1. Sr3Ga2SnSi in Imm2: DFT (PBEsol) cell volume per atom 28.0 Å^3/atom
2. Ba2GaNbO6 in Fm-3m: r2SCAN meta-GGA cell volume per atom 13.1 Å^3/atom
3. IrAsTe in Pmn21, -1% isotropic strain within the (100) plane: r2SCAN meta-GGA cell volume per atom 20.4 Å^3/atom
4. ordered LiCl0.5I0.5 in I-42d, -1.5% isotropic strain within the (001) plane: r2SCAN meta-GGA cell volume per atom 25.9 Å^3/atom